Calculated properties

DFT (r2SCAN) gives a neutral indium monovacancy (VIn) in AgInS2 in R-3m (in the indium-rich limit) (remark: ends as Ag on In's site beside a vacancy of Ag) a defect formation enthalpy ΔH_f of 2.8 eV.

DFT (r2SCAN) gives TlLaO in P4/nmm a daylight transmittance of a 10 nm film of 25 %.